{"compound": "indium gallium zinc oxide (ZnInGaO₄)", "space_group": "R3m", "system": "P_O defect, ordered model, (3 Ga + 1 Zn)-coordinated O site, charge -1, no free-carrier scattering, 1e20 defects/cm³, 300 K, relaxation-time approximation", "method": "HSE06 (partly with r2SCAN force constants) + T-matrix and Boltzmann transport", "remark": "the same calculation in r2SCAN missed its lab check on dopants that give free carriers; the defect's scattering is probably a little low; the real, disordered material conducts heat much less well", "phonon mean free path (below which 50% of the heat is carried) [nm]": 190}